DFT results

In3AgAs2S2 (space group P-4m2) was studied in PBEsol, where its volume per atom equals 25.9 Å³ per atom. Within r2SCAN, SnAlTi6C2 (space group Fm-3m) is found to have a unit cell dimension a of 8.396 Å, a density of 5.128 g/cm^3 and a ⟨dNN⟩ of 2.273 Å. Within LDA, W2MoVTe8 (space group P3m1) (remark: doubtful: the smearing may have much effect on the result) is found to have a maximum local spin moment of 0.515 μB. GaInMg5Ca (space group C2/c) was studied in r2SCAN, where its theoretical Eg equals 0.00 eV. Within HSEsol, Al4FeSc2Si2 (space group I4/mmm) is found to have a density of electronic states g(E) within roughly 0.2 eV on either side of the Fermi level of 0.342 states/eV per atom, a GH of 67.12 GPa, a VRH Young's modulus of 167.8 GPa, a C11 of 192.0 GPa, a C12 of 76.37 GPa and a C13 of 61.59 GPa. C4H2N2S4 (space group P2_1/c) (external pressure of 4.5 GPa) was studied in r2SCAN+rVV10, where its density of electronic states g(E) within roughly 0.4 eV on either side of the Fermi level equals 0.167 states/eV per atom. Within PET-OMAD-S (machine-learned potential), Al5Ni3IrRu (space group P4mm) is found to have a volume per atom of 12.4 Å³ per atom. R-niobium(V) oxide (space group C2/m) (-2% isotropic strain within the (010) plane) was studied in PBEsol, where its mh* (harmonic average over directions) equals 1.910 m_e, its energy relative to the unstrained structure equals 11.43 meV per atom and its average in-plane stress (tensile positive) equals -6.606 GPa. Within SevenNet-0 (machine-learned potential), Eu2Cs2AsSb (space group P4mm) (remark: doubtful: it relaxed to a cell whose proportions differ from the given one's by over 8%) is found to have a C44 of 6.83 GPa, a polycrystalline Poisson's ratio ν (Hill average) of 0.287, an isotropic aggregate VP of 2.296 km/s, a transverse elastic wave velocity in the polycrystal of 1.255 km/s and an elastic Debye temperature θD of 118.9 K. Within HSE06, Ni4Ir2MoW (space group Amm2) is found to have a density of electronic states g(E) within roughly 0.2 eV on either side of the Fermi level of 0.489 states/eV per atom. C10H4F3NO2S (space group P21/c) (at 6 GPa) was studied in LDA, where its theoretical smallest direct gap equals 2.516 eV. Within r2SCAN, AlAgGeS4 (space group P1) is found to have a density of 3.524 g/cm^3, a ⟨dNN⟩ of 2.236 Å, a unit cell dimension a of 6.390 Å, a b-axis length of 6.404 Å and a lattice parameter c of 12.63 Å.